DFT results

CPV2 MAX phase, (10-10) slab, P (out of V2P) termination above 2 V (out of V2P) and 2 C
functional: r²SCAN
surface energy: 1.85 J m-2

monoclinic C2O12P2Sn4 (#14), (010) slab, O (out of CO) termination above Sn, O (out of SnO), O, P, O, Sn (out of SnO), C (out of CO), 4 O, CO, Sn, SnO, O, O, P, P, O, O, SnO, Sn, CO and 4 O
functional: r²SCAN
surface energy: 0.28 J m-2

2H-copper(I) chromite, (11-20) slab, CuCrO2 termination above CuCrO2
functional: r²SCAN+U
surface energy: 1.57 J m-2

33R-carborundum (#160), (11-20) slab, SiC termination above SiC
functional: r²SCAN
surface energy: 3.08 J m-2
experiment: SiC (phase not stated): mean surface energy = 2.8 J/m² (ceramic)

monoclinic Au2F8Pd (#14), (10-1) slab, F termination above AuF2 (out of AuF3), F (out of AuF3) and Pd
functional: r²SCAN
surface energy: 0.34 J m-2

β′-AgZn (Pm-3m), (110) surface, ending in AgZn over AgZn
functional: r²SCAN
surface energy: 0.99 J m-2

tetragonal AgCu2MnSe4 (#121), (110) slab, a half-occupied layer of Cu termination above Se
functional: r²SCAN
surface energy: 0.42 J m-2

trigonal AuIn2Pd (#164), (0001) slab, a half-occupied layer of Au termination above In
functional: r²SCAN
surface energy: 1.14 J m-2

orthorhombic AlInS5Sr2 (#36), (010) slab, a half-occupied layer of S termination above S
functional: r²SCAN
surface energy: 0.54 J m-2

monoclinic Bi2O6Ru (#12), (001) slab, Bi termination above O
functional: r²SCAN
surface energy: 0.51 J m-2

monoclinic Cl2Cu2O6Se2Sr (#4), (101) slab, CuCl termination above SeO
functional: r²SCAN
surface energy: 0.35 J m-2

orthorhombic Al5CaCu2 (#71), (100) slab, Al5CaCu2 termination above Al5CaCu2
functional: r²SCAN
surface energy: 1.26 J m-2

cubic HfOZr3 (#221), (110) slab, a half-occupied layer of Zr termination above HfZrO
functional: r²SCAN
surface energy: 2.07 J m-2

orthorhombic Mo3W (#71), (011) slab, a half-occupied layer of Mo termination above Mo and W
functional: r²SCAN
surface energy: 3.52 J m-2

orthorhombic Cu2O5Sr2 (#55), (010) slab, a half-occupied layer of O termination above O and Cu
functional: r²SCAN
surface energy: 1.05 J m-2

rutile palladium(IV) oxide, (101) slab, O termination above Pd
functional: r²SCAN
surface energy: 1.57 J m-2

rhombohedral SSc4 (#166), (10-11) slab, Sc termination above Sc and S
functional: r²SCAN
surface energy: 1.21 J m-2

GeBr2F10 (P21/c), (011) surface, ending in F (out of 3 F) over F, Br, F, F, 2 F (out of 3 F) and BrF
functional: r²SCAN+rVV10
surface energy: 0.15 J m-2

orthorhombic As4Cd2Sn (#62), (101) slab, Cd2As termination above As
functional: r²SCAN+rVV10
surface energy: 0.61 J m-2

Ta5As4 (I4/m), (110) surface, ending in TaAs over As
functional: r²SCAN
surface energy: 1.04 J m-2

Sr2BiInSe5 (Cmc21), (010) surface, ending in Se over Se
functional: r²SCAN+rVV10
surface energy: 0.54 J m-2

triclinic Ba4N4Zr (#2), (011) slab, Ba termination above Ba and N
functional: r²SCAN
remark: The ionisation energy lies outside the usual range, so it may be wrong
surface energy: 0.54 J m-2

hexagonal CuGaHf (#194), (0001) slab, a half-occupied layer of Hf termination above CuGa
functional: r²SCAN
surface energy: 1.99 J m-2

Y3IrGa3 (C2/m), (010) surface, ending in Y3IrGa3 over Y3IrGa3
functional: r²SCAN
surface energy: 1.51 J m-2

monoclinic BaCaGeS4 (#11), (001) slab, Ba termination above S
functional: r²SCAN+rVV10
surface energy: 0.56 J m-2

orthorhombic GaHo3O6 (#36), (010) slab, 2 O termination above O
functional: r²SCAN
surface energy: 1.95 J m-2

monoclinic MgO10P2Ti2 (#14), (10-1) slab, O termination above O, O, a half-occupied layer of P, O, O and Ti
functional: r²SCAN
surface energy: 1.29 J m-2

monoclinic AlI4Tl (#14), (010) slab, I (out of AlI2) termination above I, AlI (out of AlI2) and I
functional: r²SCAN+rVV10
surface energy: 0.12 J m-2

tetragonal Rh5ScY4 (#123), (001) slab, a half-occupied layer of Rh termination above Y, Rh, Y, Rh and Sc
functional: r²SCAN
surface energy: 1.74 J m-2

monoclinic Ag2F6Fe (#12), (010) slab, Ag termination above 2 F
functional: r²SCAN
surface energy: 0.37 J m-2

rhombohedral Ca2O8SrV2 (#148), (01-12) slab, O termination above Ca
functional: r²SCAN
surface energy: 0.80 J m-2

MgNi2O3 (Immm), (010) surface, ending in MgNi2O3 over MgNi2O3
functional: r²SCAN+U
surface energy: 1.13 J m-2